First-principles data

Calculations on Ti6Al7 (R-3m) with MS-B86bl yield a density of electronic states g(E) within roughly 0.4 eV on either side of the Fermi level of 0.598 states/eV per atom.
Calculations on ZrTe (P-6m2) with HISS yield a density of electronic states g(E) within roughly 0.4 eV on either side of the Fermi level of 0.141 states/eV per atom.